Formula & Symmetry & Case & Theory & Remark & Result \\
\hline
2H-aluminum nitride & - & $\mathrm{Hf_{Al}}$-$\mathrm{Sc_{Al}}$ associate, q = +1 & r²SCAN & - & net Bader charge of one nitrogen atom located 3.5 Å from the centre of the defect -2.19 e; net Bader charge of one aluminum atom located 3.7 Å from the centre of the defect 2.40 e; net Bader charge of one aluminum atom located 4.1 Å from the centre of the defect 2.40 e; net Bader charge of one nitrogen atom located 4.2 Å from the centre of the defect -2.39 e; average Bader charge of 2 Al atoms 4.4 Å from the defect center 2.40 e; net Bader charge of one aluminum atom located 6.1 Å from the centre of the defect 2.40 e \\
α-cristobalite SiO2(101) with 2.4 OSiMe3 and 2.4 OH per nm² & - & N atom (in a molecule with no bond to the surface; bonded to N and C) of intact adsorbed benzotriazole, coverage 0.61 per nm² & r2SCAN on r2SCAN+rVV10 geometries & one of several forms of this termination & atoms-in-molecules (AIM) charge on N in the ground state -0.59 e; final-state Bader charge of N, including the core-hole charge -0.71 e; Bader electrons gained by the adsorbate upon core-hole creation (overestimates the charge transfer) 0.09 \\
orthorhombic TiSi$_2$ (titanium disilicide) & Cmcm, no. 63 & $\mathrm{N_{i}}$ defect, N at its preferred site, with 3 Si and 2 Ti in its coordination shell & r²SCAN & - & Bader charge on N -2.33 e; Bader atomic volume of nitrogen 11.4 Å³ \\
α-gallium(III) nitride & - & $\mathrm{Ag_{Ga}}$ defect, q = -2 & r²SCAN & - & net Bader charge of one nitrogen atom located 2.2 Å from the centre of the defect -1.58 e; average Bader charge of 3 N atoms 2.3 Å from the defect center -1.58 e; average Bader charge of 3 Ga atoms 3.1 Å from the defect center 1.62 e; average Bader charge of 8 Ga atoms 3.2 Å from the defect center 1.62 e \\
hydroxylated (001) surface of monoclinic HfO$_2$ with 7.6 bridging OH groups per nm² & - & N atom (in C7H11HfN; bonded to 2 C and Hf, and to Hf of the surface) of the adsorbed product of the step O-H* + O-Hf(C5H5)(NMe2)2* → (O)2Hf(C5H5)(NMe2)* + HNMe2 (earlier: HfCp(NMe2)3 binds at O-H and loses NMe2 as HNMe2), surface coverage 0.95 nm⁻² & r2SCAN on r2SCAN+rVV10 geometries & the product may have lower forms & atoms-in-molecules (AIM) charge on N in the ground state -1.29 e; final-state Bader charge of N, including the core-hole charge -1.21 e; Bader electrons gained by the adsorbate upon core-hole creation (overestimates the charge transfer) 0.24 \\
bare β-Si$_3$N$_4$ (0001) surface & - & N atom (in C6H18N3Ti; bonded to 2 C and Ti) of reacted Ti(NMe2)4 (split into C6H18N3Ti (on N and Si) and C2H6N (on Si)), surface coverage 0.67 nm⁻² & r2SCAN on r2SCAN+rVV10 geometries & the surface is metastable, as it has a lower form; other products may be lower & atoms-in-molecules (AIM) charge on N in the ground state -1.21 e; final-state Bader charge of N, including the core-hole charge -1.17 e; Bader electrons gained by the adsorbate upon core-hole creation (overestimates the charge transfer) 0.38 \\
TiN(111)/o-Hf$_{0.5}$Zr$_{0.5}$O$_2$/TiN(111) capacitor & - & N atom (bonded to 3 Ti at 2.13 to 2.16 Å and 2 Zr at 2.17 to 2.28 Å; 2.9 Å from the defect's centre; 1.3 Å outside the electrode's outer plane that the polarization points towards) at F on O's site (1.1 Å outside the electrode's outer plane that the polarization points towards) in a stack & r²SCAN & one small model of the interface; includes a wider rearrangement of the stack; atoms move off their sites; the stack's own moments are left out & nitrogen net charge from Bader partitioning of the ground-state density -1.84 e \\
F–Si(100)(2×1) with one Si–F bond per dimer atom & - & N atom (in C6H16NSi; bonded to 2 C and Si) of reacted SiH3(NiPr2) (split into C6H16FNSi (with F from the slab, with no bond to the surface) and H (on Si)), surface coverage 0.85 nm⁻² & r2SCAN on r2SCAN+rVV10 geometries & other products may be lower & atoms-in-molecules (AIM) charge on N in the ground state -1.56 e; final-state Bader charge of N, including the core-hole charge -1.33 e; Bader electrons gained by the adsorbate upon core-hole creation (overestimates the charge transfer) 0.09 \\